Simulation summary

| Formula | Symmetry | Functional | Remark | Bulk modulus [GPa] |
|---|---|---|---|---|
| hexagonal PdNi3Co12 | #187 | PET-OMat-S (machine-learned potential) | - | 170 |
| rhombohedral Cu3KRb2As2 | #166 | PBEsol | - | 25 |
| monoclinic Al2B2N3As | #8 | PET-OMAD-S (machine-learned potential) | doubtful: the cell is unstable against strain in DFT | 113 |
| rhombohedral Zr2NaAsTe2 | #166 | PET-OMat-S (machine-learned potential) | - | 54 |
| rhombohedral CoFe2Mn2 | #166 | r2SCAN | - | 305 |
| tetragonal NiPdPt2Fe2Mn4 | #107 | PET-OMat-S (machine-learned potential) | - | 129 |
| tetragonal Cu2AgPt | #139 | PBEsol | - | 181 |
| monoclinic Fe2Ca2Ge2N | #12 | SevenNet-l3i5 (machine-learned potential) | - | 79 |
| monoclinic NbTaO5 | #8 | r2SCAN | doubtful: it relaxed to a cell whose proportions differ from the given one's by over 8% | 64 |
| Ti2MoGa2 | P4/mbm | SevenNet-0 (machine-learned potential) | doubtful: the cell is unstable against strain in DFT | 150 |
| Sr6SnGeO2 | Imm2 | MACE-MPA-0 (machine-learned potential) | - | 47 |
| monoclinic GaAl3Se2S2 | #8 | PET-MAD-S 1.6+D3(BJ) (machine-learned potential) | - | 24 |
| hexagonal NiY6Si2 | #189 | r2SCAN | - | 65 |
| Sc2Co2GeSi | P4mm | PBEsol | - | 127 |
| triclinic Li4Si2Se3S3 | #1 | r2SCAN | - | 36 |
| cubic AlCuCoTa | #216 | MACE-MPA-0 (machine-learned potential) | - | 214 |
| TaRuGe | P-6m2 | GAM | - | 224 |
| Ir2CoNi | I-4m2 | r2SCAN | - | 319 |
| trigonal WTaN | #156 | PBEsol | - | 317 |
| rhombohedral Pb2ScLiO6 | #146 | PBEsol | - | 104 |
| monoclinic GaInNAs | #8 | PET-OMAD-S (machine-learned potential) | - | 86 |
| Mn3Fe4Pd3Ni4 | P4mm | r2SCAN | - | 156 |
| tetragonal WMoSr2O8 | #119 | MACE-MPA-0 (machine-learned potential) | - | 60 |
| tetragonal AgPdZr4 | #123 | SevenNet-l3i5 (machine-learned potential) | - | 104 |